DFT results

Calculations on V_O in a-Ga-Sn-Zn-O (Ga:Sn:Zn = 1:2:4) (E_F = E_C, 12 sampled sites capable of trapping electrons) with DD-PBE0 (remark: a learned potential made the glass; not checked against measurements) yield a fraction of sites for which q = 0 is the stable charge state of 83 % and a fraction of sites for which q = +2 is the stable charge state of 17 %.